isolated Ti adatom at the A-type step (square microfacet) of Rh(111)
functional: GGA-PBEsol
energy change on moving from the terrace to the foot of the step: -0.896 eV

isolated Mn adatom at the A-type step (square microfacet) of Ni(111)
functional: r2SCAN+rVV10
energy change on moving from the terrace to the foot of the step: -0.907 eV

isolated Ti adatom at the A-type step (square microfacet) of Os(0001)
functional: RPBE
energy change on moving from the terrace to the foot of the step: -1.115 eV

single Cr adatom at a close-packed step of Ir(100)
functional: RPBE
energy change on moving from the terrace to the foot of the step: -0.335 eV

isolated Mn adatom at the A-type step (square microfacet) of Re(0001)
functional: RPBE
remark: functionals disagree on its spin
energy change on moving from the terrace to the foot of the step: -0.825 eV

lone In adatom on stepped Au(111) at the B step (triangular microfacet)
functional: GGA-PBEsol
energy change on moving from the terrace to the foot of the step: -0.510 eV

a single Ta adatom at a close-packed step of fcc Co(100)
functional: RPBE
remark: the adatom is metastable, as it's lower once it enters or rearranges the surface
energy change on moving from the terrace to the foot of the step: -0.489 eV

isolated Nb adatom at the A-type step (square microfacet) of Pd(111)
functional: RPBE
remark: the adatom is metastable, as it's lower once it enters or rearranges the surface; the program warned about an electronic state; the slab's magnetism may be an artefact
energy change on moving from the terrace to the foot of the step: -1.331 eV